{"compound": "Ir3Si2", "space_group": "P-3m1", "system": "(11-20) surface plane, 4.0 Å thick film", "method": "hybrid DFT (HSE06)", "remark": "doubtful: it includes the strain energy of another functional's geometry", "surface energy per unit area [J m-2]": 2.63}